PBE predicts that TlSe-type KInS2 has a crystal density of 3.38 g/cm³, a ΔE vs. competing phases of 35 meV/atom and an E_coh per atom of 3.25 eV per atom.

r2SCAN gives K2ZrSiO5 (space group Cmcm, no. 63) a crystal density of 3.68 g/cm³, a ΔE vs. competing phases of 8 meV/atom and an E_coh per atom of 5.91 eV per atom.

PBE gives tungsten phosphide (space group P-6m2, no. 187) a bulk elastic modulus of 242 GPa.

r2SCAN gives TlNiSb2O8 (space group Immm, no. 71) a ΔE_f of -1.22 eV per atom.

r2SCAN predicts that perovskite lanthanum tungsten nitride has a crystal density of 9.34 g/cm³, a ΔE vs. competing phases of -93 meV/atom and an E_coh per atom of 6.47 eV per atom.

r2SCAN predicts that VW4GaB2 (space group I4/mcm, no. 140) has a crystal density of 14.62 g/cm³, a ΔE vs. competing phases of 29 meV/atom, an E_coh per atom of 6.81 eV per atom and a density of states at the Fermi energy of 0.42 per eV per atom.

r2SCAN predicts that lithium niobate (space group I4mm, no. 107) has a magnetic moment of 0.00 μ_B/atom.

r2SCAN gives AgMgVO4 (space group R-3) a volume of 13.8 Å3/atom.

r2SCAN+U predicts that MnFe2TcO6 (space group R3, no. 146) has a computed direct band gap of 1.29 eV.

r2SCAN gives NaCuF4 (space group C2/m, no. 12) a magnetic moment of 0.00 μ_B/atom.

r2SCAN predicts that Cs3LaBr6 (space group P21/c, no. 14) has a ΔE_f of -2.16 eV per atom.

r2SCAN predicts that Mn2BeAl (space group P4/mmm) has a volume of 11.9 Å3/atom.

r2SCAN predicts that LaPt2GeSi (space group P4/nmm, no. 129) has a ΔE_f of -1.12 eV per atom.

PBE gives Ti3SnV2S4 (space group P-6m2) a volume of 15.5 Å3/atom.

PBE predicts that Ba2TmTaO6 (space group Fm-3m) (remark: 4f moments left out) has a magnetic moment of 0.00 μ_B/atom.

r2SCAN gives BaAgSn (space group P63/mmc, no. 194) (without spin polarization) a crystal density of 6.11 g/cm³, an E_coh per atom of 3.25 eV per atom and a density of states at the Fermi energy of 1.08 per eV per atom.